DFT results

PtPdNi$_2$Ge$_4$ [Pm], -3% uniaxial strain along [001] | PBE | volume 15 Å³/atom
Co$_3$Cu$_3$Cd$_2$N$_2$ [P$\bar{4}$m2], +0.8% biaxial strain in the (001) plane | PET-OMat-S (machine-learned potential) | volume 12 Å³/atom
NiCo$_5$Pd$_2$ [P3m1], +1.5% biaxial strain in the (0001) plane | EAM (force field) | volume 12 Å³/atom
Sr2N [R-3m], +0.8% uniaxial strain along [0001] | PET-OMAD-S (machine-learned potential) | volume 31 Å³/atom